Ag3 Hg1 Ti4 Zr4 (space group I4mm, no. 107)
functional: hybrid DFT (HSE06)
heat of formation: -0.08 eV per atom

Ru2 Ta1 Ti2 V2 Zr1 (space group P-4m2, no. 115)
functional: PET-OMat-S (machine-learned potential)
second-order elastic constant C44: 51.47 GPa
largest normal-mode wavenumber at the simulation cell's Brillouin-zone center: 240.4 1/cm
ν_H: 0.330
speed of sound (longitudinal, polycrystalline): 5.075 km s⁻¹
polycrystalline shear wave velocity: 2.555 km s⁻¹
elastic Debye temperature θ_D: 338.4 K

Ni1 V1 (space group Pm-3m, no. 221)
functional: DFT (r2SCAN)
average DOS within approximately ±0.2 eV of the Fermi level: 1.126 states/eV per atom
mean magnitude of the group velocity on the Fermi surface: 3.084 10⁵ m/s
DOS spin polarization near E_F: 9.30 %
largest single-site spin moment (m_max): 1.616 μ_B

C16H8N2 (space group P-1)
functional: PET-OMat-S+D3(BJ) (machine-learned potential)
remark: without LO-TO splitting
highest phonon wavenumber at q = 0 (without LO–TO splitting): 3153 1/cm